an O vacancy near the interface of HfO2/SiO2 on Si(110), 2.0 Å into the amorphous SiO2 from interface 3, the second interface of SiO2 with HfO2, total charge +1, reaction: H in the O vacancy → the vacancy + H on a nearby anion by r2SCAN + harmonic transition-state theory (remark: one path at one site in one model; the products have a lower arrangement; only H's modes are counted, with one too many at the saddle; no tunnelling; not checked against measurements) => kH/kD for the reverse reaction at 125 °C 2.3, kH/kD for the reverse reaction at 400 °C 1.6
O vacancy defect near the polar-face SiO2/4H-SiC interface, model no. 3, 0.6 Å into the amorphous SiO2 from interface 2, the C face, (000-1), of 4H-SiC against SiO2, total charge +1, reaction: among the atoms of Si-H-C, a step that breaks C-H and Si-H and forms C-Si and O-H by r2SCAN + harmonic transition-state theory (remark: one path at one site in one model; a more direct path may be much lower; the products have a lower arrangement; only H's modes are counted; no tunnelling; not checked against measurements) => kH/kD for the reverse reaction at 125 °C 3.3, kH/kD for the reverse reaction at 400 °C 2.2